We ran r2SCAN meta-GGA on tetragonal gadolinium ytterbium oxide GdYb4O5 [I4/m] and found that its ΔH_f is -3.14 eV/atom.
When MgMn3Fe8O16 [Pm] is calculated with r2SCAN+U, the volumetric mass density is 4.83 g/cm^3 and the energy relative to competing phases is 6 meV atom⁻¹.
We ran r2SCAN+rVV10 on orthorhombic sodium silver antimonide Na2AgSb [Cmcm] and found that its bulk modulus is 28 GPa.
When Mn4Al5Cr3O16 [P2] is calculated with r2SCAN+U, the ΔH_f is -2.77 eV/atom.